Calculated properties

intermetallic Sc₅Co₄Ga (space group P4/mmm, tetragonal), +2.4% uniaxial deformation along [100], cell otherwise fixed by PBEsol+DMFT -> largest long-lived d-shell local moment in the paramagnetic state 0.258 μ_B, maximum instantaneous local moment of a d shell 1.437 μ_B, quasiparticle mass renormalization 1.464
intermetallic AgPt₂CoAl₄ (space group Cmmm, orthorhombic) by PBEsol+DMFT -> largest long-lived d-shell local moment in the paramagnetic state 0.327 μ_B, maximum instantaneous local moment of a d shell 1.378 μ_B, quasiparticle mass renormalization 1.306
intermetallic CrRuFe₂ (space group P4/mmm, tetragonal), +0.8% [110] uniaxial strain by PBEsol+DMFT -> largest long-lived d-shell local moment in the paramagnetic state 0.693 μ_B, maximum instantaneous local moment of a d shell 2.066 μ_B, quasiparticle mass renormalization 1.764
Ta₂CoPt₂CuAl₂ (space group P-4m2, tetragonal) by PBEsol+DMFT -> largest long-lived d-shell local moment in the paramagnetic state 0.834 μ_B, maximum instantaneous local moment of a d shell 1.520 μ_B, quasiparticle mass renormalization 1.725